DFT results

- Pca2₁ Hf$_{0.25}$Zr$_{0.75}$O$_2$ with 6.25% Ce on the cation sites, zero pressure, one Zr$_{23}$Hf$_7$Ce$_2$O$_{64}$ SQS: hybrid DFT (HSE06) (remark: not checked against measurements) polycrystalline bulk modulus in the Hill approximation 209 GPa, Hill-averaged shear modulus 106 GPa
- monoclinic (P21/c) HfO2 with Gd on 12.5% of the cation sites and Ta on 12.5% of the cation sites, stress-free, one quasi-random Hf24Gd4Ta4O64 cell: r²SCAN+rVV10 (remark: not checked against measurements) polycrystalline bulk modulus in the Hill approximation 164 GPa, Hill-averaged shear modulus 95 GPa
- Ga,Nb-codoped polar orthorhombic Hf$_{0.5}$Zr$_{0.5}$O$_2$ (Pca2₁) with 12.5% Ga and 12.5% Nb on the cation sites, zero pressure, one Hf$_{12}$Zr$_{12}$Ga$_4$Nb$_4$O$_{64}$ SQS: DFT-LDA (remark: not checked against measurements; uncertain, as one strain is very soft) polycrystalline bulk modulus in the Hill approximation 194 GPa, Hill-averaged shear modulus 96 GPa